First-principles data

- SiSe$_{2}$ (P$\bar{3}$m1), +2.25% (0001) biaxial strain: r2SCAN+D3(BJ) mean electron mass 0.32 m_e